## Cu1 Ga1 La1 Ni1 (space group R3m, no. 160)
r2SCAN results
V/N: 18.9 Å^3/atom